With SOGGA11, we obtain for a neutral Zn-on-Ge antisite (Zn_Ge) (5-fold site) in Sr2ZnGa4Ge3 in P-4m2 (30-atom cell, μ_i = μ_i(pure element)) (remark: doubtful: it includes the strain energy of another functional's geometry) an energy of formation of 0.16 eV. Calculations on a neutral native Ge interstitial (Ge_i) in Y2Pt4Al3Ge in P-4m2 (30-atom cell, μ_i = μ_i(pure element)) with DFT (r2SCAN) yield an energy of formation of 2.65 eV. Calculations on a neutral missing Pd atom (v_Pd) in HfPd2P2 in P-3m1 (30-atom cell, μ_i = μ_i(pure element)) with DFT (PBEsol) yield an energy of formation of 1.22 eV. With hybrid DFT (HSE06), we obtain for a neutral missing Ge atom (v_Ge) (site 7 of 9) in ordered Sn0.0625Ge0.5625Si0.375 in R3m (48-atom cell, μ_i = μ_i(pure element)) (remark: doubtful: it includes the strain energy of another functional's geometry) an energy of formation of 3.17 eV. With hybrid DFT (HSE06), we obtain for a neutral missing H atom (v_H) in Cs4HClBr2 in P2/m (32-atom cell, μ_i = μ_i(pure element)) an energy of formation of 0.62 eV. Calculations on a neutral missing Te atom (Va_Te) (site 5 of 7) in WV3SeTe7 in Cm (36-atom cell, μ_i = μ_i(pure element)) with r²SCAN+rVV10 yield an energy of formation of 0.54 eV. Calculations on a neutral Sb-on-As antisite (Sb_As) (site 3 of 5) in ordered Ga0.25Al0.75As0.625Sb0.375 in Cm (48-atom cell, μ_i = μ_i(pure element)) with vdW-DF3-opt1 (remark: doubtful: it includes the strain energy of another functional's geometry) yield an energy of formation of 0.62 eV. With PET-OMAD-S (machine-learned potential), we obtain for a neutral Al-on-Cu antisite (Al_Cu) in ordered Hf0.5Ti0.5CoCuAl in P-4m2 (32-atom cell, μ_i = μ_i(pure element)) an energy of formation of 0.02 eV. With DFT (PBEsol), we obtain for a neutral O vacancy (next to 3 Ir) in MoIr3O8 in R-3 (24-atom cell, from the pure elements) an energy of formation of 3.80 eV. With DFT (r2SCAN), we obtain for a neutral native Cs interstitial (Cs_i) in CsCuSe in Cmcm (36-atom cell, μ_i = μ_i(pure element)) an energy of formation of 1.01 eV. Calculations on a neutral Sb-on-As antisite (site 3 of 7) in Ga7AlAs7Sb in R3m (48-atom cell, from the pure elements) with DFT (r2SCAN) yield an energy of formation of 0.86 eV. With DFT (r2SCAN), we obtain for a neutral Sr vacancy in Sr2CaMoN4 in Pmn21 (32-atom cell, from the pure elements) an energy of formation of 5.91 eV.